First-principles data

Ta substituting for Cu at the Σ5 (310)[001] symmetric tilt grain boundary in θ-CuAl2, 1.1 solute atoms per nm² by DFT (r2SCAN) (remark: may include another fault beside the boundary; a lower, rearranged form isn't counted) => smallest distance between an tantalum atom and any copper atom 2.60 Å, smallest distance between an tantalum atom and any aluminum atom 2.67 Å, grain boundary expansion relative to the clean boundary, measured along the boundary normal 0.07 Å
β-silicon nitride, $\mathrm{Al_{Si}}$-$\mathrm{Ti_{Si}}$, charge 0, spin 1/2, about C1 symmetry, nucleus: Si with 4 N at 1.72 to 1.77 Å, 1.77 Å from the atom with the most spin, the higher in isotropic coupling's size of 2 such by DD-PBE0 on HSE06 geometries (remark: the isotropic part lacks core polarization) => ²⁹Si isotropic hyperfine coupling constant 25.3 MHz, A$_{dip}$(²⁹Si) (A∥ = A$_{iso}$ + 2A_dip) 0.17 MHz
amorphous In-Zn oxide (In:Zn = 1:3), O atom (neighbours Zn at 1.92 Å (which has 4 O), Zn at 1.95 Å (3 O), Zn at 1.98 Å (4 O), Zn at 2.05 Å (4 O); 2.71 Å from the defect) at an O vacancy (charge 0; the missing O was bonded to 1 In and 3 Zn; nearest metals Zn at 1.5 Å, Zn at 1.5 Å, In at 2.1 Å, Zn at 2.5 Å and Zn at 3.0 Å), 1 eV broadening, energy scale calibrated to ZnO's measured peak by r²SCAN with a full core hole (remark: not checked against measurements; a learned potential made the glass; it may ionize in a larger cell) => σ$_{peak}$ (O K-edge absorption, 1st of 2 peaks) 0.95 Mb, O K-edge XAS intensity at the top of peak 2 of 2 (as a cross section) 0.93 Mb
the reaction Ta(NH3)(Cp)* → Ta(NH2)(Cp)* + H* on N-terminated ε-TaN(10-11) by optB88-vdW//rev-vdW-DF2 (remark: the same calculation in rev-vdW-DF2 missed its lab check; the barrier may be far too high, as the path may not begin at the reactant's lowest pose) => E$_{TS}$ − E$_{IS}$, with the adsorbed reactant as initial state 0.75 eV
monoclinic ZrO2 (space group P21/c), Nb on Zr's site next to Si on Zr's site, charge 0, spin 1/2, about C1 symmetry, nucleus: Nb with 7 O at 2.00 to 2.51 Å, part of the defect and with the most spin by hybrid DFT (HSE06) => atomic spin population (Voronoi partitioning) 0.749 electrons, s-orbital spin population in the atom's PAW sphere 0.005 electrons, local p-channel spin population (PAW-sphere projection) 0.007 electrons, d-orbital spin population in the atom's PAW sphere 0.728 electrons
hydroxylated anatase TiO2(001), with 4.7 terminal OH per nm², surface O atom (bonded to Ti, and to Ti of the adsorbate; 0.5 Å below the adsorbate-free surface's top heavy atom) beside the adsorbed product of the step O-H* + TiBr4 → O-TiBr3* + HBr, coverage 0.78 per nm² by PBEsol ΔSCF on r²SCAN+rVV10 geometries (remark: its lab check passed, but had no case like this; the real surface's full reconstruction is left out; the product may have lower forms) => E$_B$(O 1s) (adsorbate-free surface E$_{vac}$ = 0, calibrated to one experimental line) 535.81 eV, XPS chemical shift of O 1s from the substrate component 0.12 eV
Mn substituting for one Mo atom at a depth of 0.7 Å in Mo(111) by RPBE on rescaled rev-vdW-DF2 geometries (remark: the same calculation in rev-vdW-DF2 missed its lab check on pure metals) => E$_f$(Mn_Mo) referenced to a free Mn atom and solid Mo -3.08 eV, segregation energy relative to the equivalent site 5.2 Å below the surface (negative if this site is favored) -0.43 eV
BAs (F-43m) with C on 1.56% of the B sites (5.7×10²⁰ cm⁻³), periodic array of neutral dopants, at the undoped r2SCAN lattice, no spin-orbit coupling by HSE06 on r²SCAN geometries (remark: this method missed its lab check) => computed change in E$_g$ with doping (host-like valence edge to host-like conduction edge) -0.062 eV
Pca2₁ Hf$_{0.75}$Zr$_{0.25}$O$_2$ with 3.12% Ge on the cation sites, zero stress, single Hf$_{23}$Zr$_8$GeO$_{64}$ SQS, homogeneous polarization switching via the tetragonal phase by r²SCAN+rVV10 (remark: this method missed its lab check; real films switch at far lower fields) => forward-switching intrinsic E$_c$, from the steepest gradient of the energy–polarization path 13.2 MV/cm, intrinsic E$_c$ from the steepest slope of the path (backward) 12.5 MV/cm
interstitial hydrogen in amorphous indium tungsten oxide (In:W = 5:1), structure 4, 165 atoms per cell, E$_F$ = E$_C$, μ = ½E(H$_2$) by DFT (r2SCAN) (remark: a learned potential made the glass; not checked against measurements; includes a lasting rearrangement of the glass) => ΔE$_f$ of OH adjacent to two trapped electrons at its lowest-energy site (q = -1) -0.38 eV
a-InGaZnO (In:Ga:Zn = 2:3:1), Ga atom (bonded to 4 O at 1.87 to 1.89 Å), quenched, defect-free, sample ID 3 by r²SCAN with semicore states (remark: such values missed their lab check; a learned potential made the glass) => gallium-71 quadrupolar coupling C_Q 15.2 MHz
adsorbed RuO$_4$ on bare Cu(100), molecularly adsorbed at 0.99 per nm² by r²SCAN+rVV10 => net QTAIM charge of the adsorbate -1.82 e, Δφ upon adsorption 0.59 eV, absolute Hirshfeld spin moment of the adsorbate 0.81 μ_B